Q: What does transition-state theory on rev-vdW-DF2 with r²SCAN+rVV10's prefactor give for a single Pd atom adsorbed on monolayer 1T-PtSe<sub>2</sub> (remark: the same calculation in r2SCAN+rVV10 missed its lab check on barriers)?
A: The hopping rate per path in the easiest direction at 25 °C is 1e+09 s⁻¹, the hopping rate per path in the easiest direction at 100 °C is 4.5e+09 s⁻¹, the hopping rate per path in the easiest direction at 250 °C is 2.4e+10 s⁻¹ and the hopping rate per path in the easiest direction at 400 °C is 6.1e+10 s⁻¹.

Task: estimate the transition-state theory on PBEsol with r²SCAN+rVV10's prefactor result for one adsorbed Al atom on an Rh(100) substrate (remark: the same calculation in r2SCAN+rVV10 missed its lab check on barriers).
Answer: hopping rate per path in the easiest direction at 25 °C 8.3e-05 s⁻¹, hopping rate per path in the easiest direction at 100 °C 0.21 s⁻¹, hopping rate per path in the easiest direction at 250 °C 1600 s⁻¹ and hopping rate per path in the easiest direction at 400 °C 240000 s⁻¹

Q: What does transition-state theory on PBEsol with r²SCAN+rVV10's prefactor give for a lone Pt atom adsorbed on W(110) with both in-plane lattice constants expanded by 1.5% (remark: not checked against measurements)?
A: The hopping rate per path in the easiest direction at 25 °C is 16 s⁻¹, the hopping rate per path in the easiest direction at 100 °C is 2000 s⁻¹, the hopping rate per path in the easiest direction at 250 °C is 510000 s⁻¹ and the hopping rate per path in the easiest direction at 400 °C is 1.1e+07 s⁻¹.

Q: What does transition-state theory on PBEsol give for a single Al adatom on diamond(111), with one H on each top C atom (remark: the same calculation in r2SCAN+rVV10 missed its lab check on barriers; a lower point lies beside this saddle; the prefactor is assumed, and may be tenfold off; only a scale, as the barrier is under 3 kT)?
A: The hopping rate per path in the easiest direction at 25 °C is 3.7e+12 s⁻¹, the hopping rate per path in the easiest direction at 100 °C is 5.2e+12 s⁻¹, the hopping rate per path in the easiest direction at 250 °C is 8.2e+12 s⁻¹ and the hopping rate per path in the easiest direction at 400 °C is 1.1e+13 s⁻¹.

Q: What does transition-state theory on rev-vdW-DF2 with r²SCAN+rVV10's prefactor give for Nb_1 on monolayer WS<sub>2</sub> (remark: the same calculation in r2SCAN+rVV10 missed its lab check on barriers; a closer site of lower spin may have been missed; the adatom is metastable, as it's lower once it enters or rearranges the surface)?
A: The hopping rate per path in the easiest direction at 25 °C is 21 s⁻¹, the hopping rate per path in the easiest direction at 100 °C is 4700 s⁻¹, the hopping rate per path in the easiest direction at 250 °C is 2.3e+06 s⁻¹ and the hopping rate per path in the easiest direction at 400 °C is 7.2e+07 s⁻¹.

Task: estimate the transition-state theory on r²SCAN+rVV10 result for one adsorbed Os atom on an Cu(100) substrate (remark: this method missed its lab check on barriers).
Answer: hopping rate per path in the easiest direction at 25 °C 2.3e-05 s⁻¹, hopping rate per path in the easiest direction at 100 °C 0.064 s⁻¹, hopping rate per path in the easiest direction at 250 °C 550 s⁻¹ and hopping rate per path in the easiest direction at 400 °C 82000 s⁻¹

Q: What does transition-state theory on r²SCAN+rVV10 give for an isolated Ir adatom on Au(111) under 1.5% biaxial compressive strain (remark: not checked against measurements; functionals disagree on its spin; only a scale, as the barrier is under 3 kT)?
A: The hopping rate per path in the easiest direction at 100 °C is 1.2e+11 s⁻¹, the hopping rate per path in the easiest direction at 250 °C is 2.6e+11 s⁻¹ and the hopping rate per path in the easiest direction at 400 °C is 4.2e+11 s⁻¹.

Task: estimate the transition-state theory on PBEsol with r²SCAN+rVV10's prefactor result for an isolated Mn adatom on Ru(0001) under 3% biaxial compressive strain (remark: not checked against measurements; only a scale, as the barrier is under 3 kT).
Answer: hopping rate per path in the easiest direction at 400 °C 1.2e+11 s⁻¹

Task: estimate the transition-state theory on r²SCAN+rVV10 result for one Pd adatom on H/Si(100)-(2×1) with H–Si–Si–H dimers (remark: this method missed its lab check on barriers; the adatom is metastable, as it's lower once it enters or rearranges the surface).
Answer: hopping rate per path in the easiest direction at 25 °C 10000 s⁻¹, hopping rate per path in the easiest direction at 100 °C 530000 s⁻¹, hopping rate per path in the easiest direction at 250 °C 4.8e+07 s⁻¹ and hopping rate per path in the easiest direction at 400 °C 5.8e+08 s⁻¹

Q: What does transition-state theory on PBEsol with r²SCAN+rVV10's prefactor give for a single Na adatom on monolayer 1T-SnS2 (remark: the same calculation in r2SCAN+rVV10 missed its lab check on barriers; only a scale, as the barrier is under 3 kT)?
A: The hopping rate per path in the easiest direction at 250 °C is 2.3e+11 s⁻¹ and the hopping rate per path in the easiest direction at 400 °C is 4e+11 s⁻¹.

Q: What does transition-state theory on r²SCAN+rVV10 give for S/AlN(10-10) (single adatom, bare surface) (remark: this method missed its lab check on barriers)?
A: The hopping rate per path in the easiest direction at 25 °C is 5.1e-12 s⁻¹, the hopping rate per path in the easiest direction at 100 °C is 4.1e-07 s⁻¹, the hopping rate per path in the easiest direction at 250 °C is 0.16 s⁻¹ and the hopping rate per path in the easiest direction at 400 °C is 210 s⁻¹.

Q: What does transition-state theory on r²SCAN+rVV10 give for an isolated Au adatom on Ir(111) under 1.5% biaxial compressive strain (remark: not checked against measurements)?
A: The hopping rate per path in the easiest direction at 25 °C is 2.4e+09 s⁻¹, the hopping rate per path in the easiest direction at 100 °C is 8.3e+09 s⁻¹ and the hopping rate per path in the easiest direction at 250 °C is 3.5e+10 s⁻¹.